According to r²SCAN+rVV10, a free-standing (011) film of 16 cation layers cut from polar orthorhombic (Pca21) Hf0.5Zr0.5O2 (polar axis c, Hf and Zr in alternate planes, bare) (remark: not checked against measurements) has an E(parent bulk) − E(monoclinic P21/c bulk) of 38.7 meV per cation.